formula  symmetry  functional  E_f [eV per atom]
MgY3O  Pm-3m  TM  -1.29